Computed values

- pristine Ru(0001), tricarbonyl(trimethylenemethane)ruthenium adsorbed on a full inhibitor layer of N,N-dimethylaniline (bound by PhNMe2 → C8H10N* + ½ H2; 1.9 per nm²), less one molecule per cell,, 1.57 nm² cell: transition-state theory on rev-vdW-DF2//r2SCAN+rVV10 (remark: not checked against measurements; with estimated vibrations) activation energy for molecular desorption from the Arrhenius equation at 250 °C 0.75 eV, log10 of the molecular desorption rate constant in s⁻¹ at 150 °C 9.2, log10 of the molecular desorption rate constant in s⁻¹ at 250 °C 10.9, log10 of the molecular desorption rate constant in s⁻¹ at 350 °C 12.1